DFT results

beryllium telluride (11-20) (P63mc, hexagonal) by r2SCAN -> ionization potential (IP) 5.6 eV
zinc-blende boron monophosphide (110) (F-43m, cubic) by r2SCAN -> ionization potential (IP) 5.7 eV
Ho3TaO7 (C2221), (101) surface by r2SCAN (remark: 4f levels left out) -> ionization potential (IP) 6.5 eV